First-principles data

When a neutral N vacancy (site 6 of 6) in InGa2Al3N6 (space group Cm) (36-atom cell, from the pure elements) is calculated with DFT (PBE), the ΔEf is 4.2 eV.

We ran DFT (PBEsol) on the (110) surface of ReTe2 (space group Pa-3) (9.2 Å film) and found that its mean nearest-neighbour (NN) spacing is 2.608 Å, its film thickness measured between the outermost atomic centers is 8.442 Å and its shortest nearest-neighbor distance is 2.531 Å.